Simulation summary

1. NH3-aided aqueous reaction of water with the SiGe model cluster Si(GeH3)(OH)2-GeH3 that breaks the Si–Ge bond, 3 further explicit waters, etchant at 1 mol/L, associative path: ωB97M-V/SMD//B3LYP-D4 (remark: this method missed its lab check; in ωB97M-V/SMD it lies below a neighboring minimum, so is no barrier from that side) ΔG_TS1 relative to the sum of the isolated reactants (Si–O bond making, T = 25 °C) 54.9 kJ/mol, ΔG(separated reactants → TS2) for Si–Ge bond cleavage with transfer of hydrogen at 25 °C 50.9 kJ/mol
2. Si-Si scission by F⁻(aq) (Si model cluster: Si(SiH3)(OH)F-SiH3), 3 further explicit waters, etchant at 1 mol/L, associative path: ωB97M-V/C-PCM//B3LYP-D4 (remark: this method missed its lab check; in ωB97M-V/SMD it lies below a neighboring minimum, so is no barrier from that side) ΔG_TS1 relative to the sum of the isolated reactants (Si–F bond making, T = 25 °C) 9.3 kJ/mol
3. neutral Ge–Si bond hydrolysis in GeH(SiH3)F–SiH3 (SiGe cluster model) in water, 3 further explicit waters, in pure water, associative path: PBE0-D3(BJ)/SMD//B3LYP-D4 (remark: this method missed its lab check; no saddle was found, so a constrained structure stands in for it) ΔG_TS1 relative to the sum of the isolated reactants (Ge–O bond making, T = 25 °C) 28.2 kJ/mol
4. hydrolysis in aqueous acid (H3O⁺) of the silicon–nitrogen bond of SiH3-NHSiH3 (a cluster representing hydrogen-rich nitride or polysilazane), 3 further explicit waters, etchant at 1 mol/L, associative path: ωB97M-V/C-PCM//B3LYP-D4 (remark: this method missed its lab check; no saddle was found, so a constrained structure stands in for it) ΔG_TS1 relative to the sum of the isolated reactants (Si–O bond making, T = 25 °C) 31.8 kJ/mol, ΔG(separated reactants → TS2) for Si–N bond cleavage with transfer of hydrogen at 25 °C 32.0 kJ/mol
5. the aqueous cleavage of the Si-Sn bond of SiH2(OH)-SnH3 (a cluster model of SiGeSn) by HF, 3 further explicit waters, etchant at 1 mol/L, associative path: LC-ωPBE-D3(BJ)/SMD//B3LYP-D4 (remark: this method missed its lab check; in ωB97M-V/SMD it lies below a neighboring minimum, so is no barrier from that side) free energy of TS1 with respect to the isolated reactants at 25 °C (Si–F formation with 2 H transfers) 52.5 kJ/mol, ΔG(TS2, 2 H transfers) vs. separated reactants at 25 °C 50.5 kJ/mol
6. H2O2-mediated Si–Si oxidation in water at the Si(OH)F-Si edge unit of a Si(100) cluster model (ten-atom Si cage, dangling bonds saturated with hydrogen), 3 further explicit waters, etchant at 1 mol/L, multistep oxidation: LC-ωPBE-D3(BJ)/SMD//B3LYP-D4 (remark: this method missed its lab check; in ωB97M-V/SMD it lies below a neighboring minimum, so is no barrier from that side) Gibbs energy of activation for TS1 measured from the separated reactants (Si-O formation and H transfer, 25 °C) 43.3 kJ/mol
7. neutral Si–O bond hydrolysis in Si(OSiH3)3–OSiH3 (SiO2 cluster model) in water, 3 further explicit waters, in pure water, associative path: LC-ωPBE-D3(BJ)/SMD//B3LYP-D4 (remark: this method missed its lab check; in ωB97M-V/SMD it lies below a neighboring minimum, so is no barrier from that side) ΔG_TS1 relative to the sum of the isolated reactants (Si–O bond making, T = 25 °C) 62.3 kJ/mol, Gibbs free energy of the second transition state (H transfer) relative to the separated reactants at 25 °C 79.6 kJ/mol, TS3 free energy vs. free reactants (H transfer with Si-O bond rupture, 25 °C) 77.0 kJ/mol
8. reaction of H3PO4(aq) with the low-k SiOCH model cluster Si(OSiH3)2(CH3)-OSiH3 that cleaves the Si–O bond, 3 further explicit waters, etchant at 1 mol/L, associative path: ωB97M-V/SMD//B3LYP-D4 (remark: this method missed its lab check; in ωB97M-V/SMD it lies below a neighboring minimum, so is no barrier from that side) ΔG_TS1 relative to the sum of the isolated reactants (Si–O bond making, T = 25 °C) 79.5 kJ/mol
9. the aqueous oxidation of the Si-H bond of Si(SiH3)(CH3)(OH)-H (a cluster model of silicon with carbon) by H2O2, 3 further explicit waters, etchant at 1 mol/L, multistep oxidation: DLPNO-CCSD(T)/CBS//B3LYP-D4 plus ωB97M-V/SMD solvation (remark: this method missed its lab check; in ωB97M-V/SMD it lies below a neighboring minimum, so is no barrier from that side) free energy of TS1 with respect to the isolated reactants at 25 °C (Si–O formation with 2 H transfers) 106.0 kJ/mol
10. cleavage of the Si–O bond by H3PO4 in water for the Si(OSiH3)(OH)F-OSiH3 cluster model of SiO2, 3 further explicit waters, etchant at 1 mol/L, associative path: PBE0-D3(BJ)/SMD//B3LYP-D4 (remark: this method missed its lab check; in ωB97M-V/SMD it lies below a neighboring minimum, so is no barrier from that side) ΔG_TS1 relative to the sum of the isolated reactants (Si–O bond making, T = 25 °C) 33.6 kJ/mol
11. aqueous cleavage of the Ga-N bond of Ga(OH)2(H2O)-NHGa(OH)2(H2O) (a cluster model of GaN) by oxalic acid, 3 further explicit waters, etchant at 1 mol/L, a path on which the metal first binds the new group: r²SCAN-D4/SMD//B3LYP-D4 (remark: this method missed its lab check; in ωB97M-V/SMD it lies below a neighboring minimum, so is no barrier from that side; the vibrations don't confirm a saddle; includes the metal's uptake of water; the metal may hold too few waters; forms with a further bridge, which can be much lower, were left out) ΔG_TS1 relative to the sum of the isolated reactants (Ga–O bond making, T = 25 °C) -16.0 kJ/mol
12. aqueous cleavage of the Si-Si bond of SiF-Si at a corner of a ten-atom cage cut from silicon and capped with H, as on a (111) face (a cluster model of silicon) by F⁻, 3 further explicit waters, etchant at 1 mol/L, associative path: ωB97M-V/SMD//B3LYP-D4 (remark: this method missed its lab check; in ωB97M-V/SMD it lies below a neighboring minimum, so is no barrier from that side) ΔG_TS1 relative to the sum of the isolated reactants (Si–F bond making, T = 25 °C) 30.1 kJ/mol
13. Si–O bond-breaking reaction of the SiO2 model cluster Si(OH)2F-OSiH3 with AcOH in water, 3 further explicit waters, etchant at 1 mol/L, associative path: ωB97M-V/C-PCM//B3LYP-D4 (remark: this method missed its lab check; in ωB97M-V/SMD it lies below a neighboring minimum, so is no barrier from that side) free energy of TS1 with respect to the isolated reactants at 25 °C (Si–O formation with 2 H transfers) 43.8 kJ/mol, Gibbs free energy of the second transition state (H transfer) relative to the separated reactants at 25 °C 70.2 kJ/mol
14. aqueous cleavage of the Si-O bond of Si(OH)-O at a corner of the cube Si8O12, whose other corners bear H (a cluster model of SiO2) by HF2⁻, 3 further explicit waters, etchant at 1 mol/L, associative path: ωB97M-V/SMD//B3LYP-D4 (remark: this method missed its lab check; in ωB97M-V/SMD it lies below a neighboring minimum, so is no barrier from that side) ΔG_TS1 relative to the sum of the isolated reactants (Si–F bond making, T = 25 °C) 5.4 kJ/mol
15. cleavage of the Si–O bond by H3PO4 in water for the Si(OSiH3)(OH)2-OSiH3 cluster model of SiO2, 3 further explicit waters, etchant at 1 mol/L, associative path: ωB97M-V/SMD//B3LYP-D4 (remark: this method missed its lab check; in ωB97M-V/SMD it lies below a neighboring minimum, so is no barrier from that side) Gibbs energy of activation for TS1 measured from the separated reactants (Si-O formation and H transfer, 25 °C) 53.5 kJ/mol, TS3 free energy vs. free reactants (Si-O bond rupture, 25 °C) 55.0 kJ/mol
16. aqueous cleavage of the Si-Si bond of Si(SiH3)(PH2)(OH)-SiH3 (a cluster model of silicon with phosphorus) by water, 3 further explicit waters, in pure water, associative path: ωB97M-V/SMD//B3LYP-D4 (remark: this method missed its lab check; in ωB97M-V/SMD it lies below a neighboring minimum, so is no barrier from that side) free energy of TS1 with respect to the isolated reactants at 25 °C (Si–O formation with 2 H transfers) 94.5 kJ/mol